Simulation summary

HSE06 hybrid DFT run on Ga₅B₃N₆As₂ (P3m1, No. 156) finished: density of states within about 0.4 eV of the Fermi level = 0.057 states/eV per atom